| Crystal | Space group | Theory | Plasma frequency [eV] | rms Fermi velocity ⟨v_F²⟩^(1/2) [×10⁵ m/s] | Resistivity–mean free path product (ρλ) [×10⁻¹⁶ Ω m²] | Lowest plasma frequency ωp [eV] | Drude plasma energy (maximum over directions) [eV] | ρλ product along the best axis [×10⁻¹⁶ Ω m²] |
|---|---|---|---|---|---|---|---|---|
| CaPd4ZnSn2 | R-3m, no. 166 | r²SCAN | 6.09 | 8.25 | 11.3 | 5.18 | 6.49 | 10.2 |
| Ca4Zn3 | R-3m | r²SCAN | 2.88 | 4.14 | 27.7 | 2.77 | 3.11 | 25.2 |
| CaPd6Sb | P4/mmm | r²SCAN | 3.91 | 4.99 | 18.5 | 3.59 | 4.46 | 14.4 |
| Mo4InAlC2 | P-6m2, no. 187 | r²SCAN | 4.66 | 4.64 | 11.3 | 1.59 | 5.60 | 7.92 |
| Hf2Sn | Cmmm, no. 65 | r²SCAN | 3.34 | 4.05 | 19.1 | 3.16 | 3.55 | 16.9 |
| La2RuZn | P21/m | r²SCAN | 2.94 | 3.36 | 21.2 | 2.54 | 3.37 | 17.4 |
| YMgCu2Si2 | P-3m1 | r²SCAN | 5.01 | 6.75 | 14.2 | 4.79 | 5.41 | 12.3 |
| Mg2Pt2Ge | C2/c, no. 15 | r²SCAN | 4.63 | 6.22 | 16.1 | 3.48 | 6.21 | 9.65 |
| Y2Rh5Ga4 | Fmmm, no. 69 | r²SCAN | 3.38 | 4.10 | 20.1 | 2.06 | 5.01 | 10.7 |
| FeCoP | P-62m | r²SCAN | 2.29 | 2.11 | 26.0 | 2.02 | 2.41 | 22.0 |
| Sr2In3Ga | Cm, no. 8 | r²SCAN | 2.77 | 5.74 | 39.5 | 2.31 | 3.31 | 28.8 |
| Mg14ZrAl | P-6m2, no. 187 | r²SCAN | 4.12 | 6.37 | 20.1 | 2.91 | 4.60 | 16.7 |